We ran PBEsol on a (111) slab of cubic CdF2 (film thickness 12.7 Å) (remark: doubtful: it includes the strain energy of another functional's geometry) and found that its surface energy is 0.61 J/m2. We ran PET-OMat-S (machine-learned potential) on a (11-20) slab of BaNa9 (space group P-6m2) (film thickness 5.8 Å) and found that its surface energy is 0.19 J/m2. We ran PBEsol on the (100) surface of Ga3AsSb2 (space group I-4m2) (8.5 Å film) and found that its surface energy is 0.58 J/m2. We ran EAM (force field) on the (111) surface of Ru (space group Fm-3m) (15.2 Å film) and found that its surface energy is 2.67 J/m2.